First-principles data

AlGaNi4Zr2 (P-3m1) | r2SCAN | number of electrons in occupied 4d states per Zr atom: 3.1 | zirconium 4d band centre (filled states only, Fermi level at zero): -2.38 eV | number of electrons in occupied 3d states per Ni atom: 8.8 | nickel 3d band centre (filled states only, Fermi level at zero): -2.07 eV | number of electrons in occupied 4s states per Ga atom: 1.2 | gallium 4s band centre (filled states only, Fermi level at zero): -7.21 eV